First-principles data

Q: What does PBEsol give for AuCu3 [I4/mmm] (uniaxially strained by +1.5% along [001])?
A: The electronic density of states near the Fermi level (within about 0.2 eV) is 0.282 states/eV per atom, the average vF is 10.33 10⁵ m/s, the E(ε) − E(0) is 0.766 meV per atom and the tension-positive uniaxial stress is 1.434 GPa.